DFT results

Within HSE06 hybrid DFT, Os on Ga's site in β-Ga2O3 (C2/m) (charge +1, spin 1, on the Ga site with 6 O at a mean 2.00 Å, about Cs symmetry) is found to have a total gallium spin population of 0.04 electrons, a total oxygen spin population of 0.46 electrons and a total osmium spin population of 1.50 electrons.